DFT results

At the revTPSS level, antimony at the tellurium position (site 4 of 6) in monoclinic Mg2Cd5HgTe8 (space group Cm, no. 8) (6.25% Sb doping) (remark: doubtful: the moment doesn't fit the electron count, so bands are partly filled on this k-mesh) shows a total spin moment per cell of 0.528 μ_B and a maximum local spin moment of 0.103 μ_B.

According to DFT-r2SCAN, a neutral Sb vacancy (next to 2 Fe and 8 Zr) in Zr10FeSb5 (space group C2) (32-atom cell) (remark: doubtful) has a total spin moment per cell of 3.792 μ_B.

According to r²SCAN+rVV10, a neutral cesium monovacancy (site 1 of 2) in rhombohedral cesium nickel fluoride (CsNiF3) (space group R3m, no. 160) (30 atoms/cell) (remark: doubtful: the moment doesn't fit the electron count, so bands are partly filled on this k-mesh) has a total spin moment per cell of 4.722 μ_B and a maximum local spin moment of 1.892 μ_B.

At the HSEsol level, V substituting for Ta in ZrTi2TaN4 (space group P2/m) (1 in 4) (remark: doubtful) shows a total spin moment per cell of 1.926 μ_B.

According to DFT-r2SCAN, a neutral arsenic-on-indium antisite defect (site 3 of 6) in rhombohedral In6AlAs6Sb (space group R3m, no. 160) (42 atoms/cell) has a total spin moment per cell of 0.000 μ_B and a maximum local spin moment of 0.000 μ_B.

According to N12, Al substituting for Pt in CaPtF6 (space group R-3) (1 in 4) (remark: doubtful) has a total spin moment per cell of 0.074 μ_B and a maximum local spin moment of 0.028 μ_B.

At the MS1 level, carbon at the selenium position in B3 beryllium selenide (site fraction 1/27) (remark: doubtful: the moment doesn't fit the electron count, so bands are partly filled on this k-mesh) shows a total spin moment per cell of 1.184 μ_B and a maximum local spin moment of 0.259 μ_B.

At the DFT-r2SCAN level, a neutral magnesium-on-indium antisite defect (site 1 of 2) in rhombohedral MgIn2HfO6 (space group R3, no. 146) (40 atoms/cell) shows a total spin moment per cell of 1 μ_B and a maximum local spin moment of 0.121 μ_B.

At the HSEsol level, zinc at the iron position (site 3 of 3) in trigonal Ba3TiFe2O9 (space group P-3m1, no. 164) (site fraction 1/4) shows a total spin moment per cell of 8 μ_B and a maximum local spin moment of 2.702 μ_B.

At the DFT-PBEsol level, a neutral fluorine interstitial in trigonal Ba2H3I (space group P-3m1, no. 164) (24 atoms/cell) shows a total spin moment per cell of 1 μ_B and a maximum local spin moment of 0.529 μ_B.

At the DFT-PBEsol level, niobium at the tin position in tetragonal MgSc6SnN8 (space group P-42m, no. 111) (site fraction 1/4) (remark: doubtful) shows a total spin moment per cell of 0.202 μ_B and a maximum local spin moment of 0.013 μ_B.

At the DFT-PBEsol level, hydrogen at the oxygen position in beta-beryllium oxide (site fraction 1/32) shows a total spin moment per cell of 1 μ_B and a maximum local spin moment of 0.073 μ_B.

According to HISS, sulfur at the oxygen position (site 2 of 2) in tetragonal Ba2CaRuO6 (space group I4/m, no. 87) (site fraction 1/18) (remark: not the ground state) has a total spin moment per cell of 6 μ_B and a maximum local spin moment of 1.730 μ_B.

According to DFT-PBEsol, gadolinium at the lutetium position in scheelite-type lutetium orthovanadate (space group I41/a, no. 88) (site fraction 1/4) has a total spin moment per cell of 7 μ_B and a maximum local spin moment of 6.814 μ_B.

At the DFT (LDA) level, antimony at the selenium position (site 3 of 3) in rhombohedral Cd5ZnS3Se3 (space group R3, no. 146) (site fraction 1/12) (remark: doubtful: the moment doesn't fit the electron count, so bands are partly filled on this k-mesh) shows a total spin moment per cell of 0.772 μ_B and a maximum local spin moment of 0.139 μ_B.

According to optB86b-vdW, bismuth at the silicon position in orthorhombic CuInSiO4 (space group Imma, no. 74) (site fraction 1/6) has a total spin moment per cell of 0.998 μ_B and a maximum local spin moment of 0.345 μ_B.

At the DFT-r2SCAN level, aluminum at the boron position in rhombohedral MnB2TiO6 (space group R-3, no. 148) (7.14% Al doping) shows a total spin moment per cell of 35 μ_B and a maximum local spin moment of 4.384 μ_B.

According to DFT-PBEsol, a neutral tin monovacancy in a sheet of MnSnS4 (36 atoms/cell) (remark: doubtful: the moment doesn't fit the electron count, so bands are partly filled on this k-mesh) has a total spin moment per cell of 17.63 μ_B and a maximum local spin moment of 2.801 μ_B.

At the SCAN+rVV10 level, platinum at the indium position in monoclinic indium disilicate (In2Si2O7) (space group C2/m, no. 12) (site fraction 1/6) shows a total spin moment per cell of 1 μ_B and a maximum local spin moment of 0.669 μ_B.

At the SOGGA level, Cl substituting for O (next to 1 Cu and 2 Mo) in CuMoO4-III (space group P-1) (6.25% Cl) (remark: not the ground state; doubtful: the moment doesn't fit the electron count, so bands are partly filled on this k-mesh) shows a total spin moment per cell of 1.574 μ_B and a maximum local spin moment of 0.457 μ_B.

At the TM level, a neutral phosphorus monovacancy (site 2 of 4) in orthorhombic InAl4P4As (space group Imm2, no. 44) (30 atoms/cell) shows a total spin moment per cell of 1.001 μ_B and a maximum local spin moment of 0.039 μ_B.

At the DFT-r2SCAN level, vanadium at the iron position in L21 MnFe2Si (site fraction 1/16) (remark: doubtful) shows a total spin moment per cell of 21 μ_B and a maximum local spin moment of 2.849 μ_B.

According to DFT-PBEsol, Ta substituting for In in beta-InSe (space group P63/mmc) (1 in 16) (remark: doubtful: the moment doesn't fit the electron count, so bands are partly filled on this k-mesh) has a total spin moment per cell of 1.778 μ_B and a maximum local spin moment of 1.528 μ_B.

At the r²SCAN+rVV10 level, a neutral fluorine monovacancy (site 5 of 6) in triclinic BaRh2F12 (space group P-1, no. 2) (30 atoms/cell) shows a total spin moment per cell of 7 μ_B and a maximum local spin moment of 1.030 μ_B.